Simulation summary

Calculations on Bi3Pd4Ba2Sb [P-4m2] with r2SCAN+rVV10 yield an E_form of -0.7 eV atom⁻¹. Calculations on RbCsGeO2S [C2/m] with r²SCAN yield an average net Bader charge per Cs atom of 0.85 e, an average net Bader charge per Rb atom of 0.84 e, an average net Bader charge per Ge atom of 2.07 e, an average net Bader charge per O atom of -1.33 e and an average net Bader charge per S atom of -1.10 e. With r2SCAN+rVV10, we obtain for RhY4Br5 [C2/m] a 4d orbital population per Y atom (occupied states) of 1.8, a barycentre of the filled part of the Y 4d band referenced to the Fermi energy of -2.92 eV, a 4d orbital population per Rh atom (occupied states) of 8.3, a barycentre of the filled part of the Rh 4d band referenced to the Fermi energy of -3.12 eV, a 4p orbital population per Br atom (occupied states) of 5.4 and a barycentre of the filled part of the Br 4p band referenced to the Fermi energy of -5.65 eV. Calculations on TiSc2CoO6 [R3] with r2SCAN+U yield a B/G of 2.39, a longitudinal speed of sound of 7.98 km s⁻¹, a sound velocity v_T (shear mode) of 4.14 km s⁻¹, an average acoustic velocity of 4.63 km s⁻¹, a Debye temperature of 620 K and an amorphous limit of the lattice thermal conductivity of 1.8 W m⁻¹ K⁻¹. Calculations on Rb5Br2Cl3 [C2/m] with r2SCAN+rVV10 yield an electric field gradient (EFG) V_zz at bromine nuclei of 1.15 ×10²¹ V/m², a Br quadrupolar asymmetry parameter η_Q of 0.24, a Br quadrupolar coupling constant C_Q (absolute value) of 8.55 MHz and a frequency of the uppermost Br NQR line of 4.32 MHz. Calculations on CdBiAgF6 [P-6] with r²SCAN yield an energy above the convex hull of 0.0 meV atom⁻¹, an atomisation energy per atom of 3.53 eV atom⁻¹, a crystallographic density D_x of 7.67 g cm⁻³ and a formation enthalpy with spin-orbit coupling of -2.187 eV atom⁻¹. With r²SCAN, we obtain for beta-gold monoselenide [C2/m] a N_5d(E_F) of Au in states/(eV·Au atom) of 0.094 and a N_4p(E_F) of Se in states/(eV·Se atom) of 0.089. Calculations on NiTbGe3 [Cmmm] with r²SCAN yield a R at λ = 450 nm of 50 %, a R at λ = 550 nm of 54 %, a R at λ = 633 nm of 56 % and a R at λ = 650 nm of 57 %. With r2SCAN+rVV10, we obtain for A7 elemental phosphorus a resistivity–mean free path product along the worst axis of 49.0 ×10⁻¹⁶ Ω m². Calculations on SnAuF6 [P-1] with r2SCAN+rVV10 yield a 5d orbital population per Au atom (occupied states) of 9.1, a gold 5d band centre (filled states only, valence band top at zero) of -1.93 eV, a 5s orbital population per Sn atom (occupied states) of 0.5, a tin 5s band centre (filled states only, valence band top at zero) of -7.50 eV, a 5p orbital population per Sn atom (occupied states) of 0.6 and a tin 5p band centre (filled states only, valence band top at zero) of -5.04 eV. Calculations on Np2LaRb3O9 [P-3m1] with r2SCAN+U yield an energy above the convex hull of 25 meV atom⁻¹ and a crystallographic density D_x of 6.69 g cm⁻³. With r²SCAN, we obtain for TcMg3H7 [P6_3/mmc] an average net Bader charge per Mg atom of 1.67 e, an average net Bader charge per Tc atom of -0.39 e and an average net Bader charge per H atom of -0.66 e.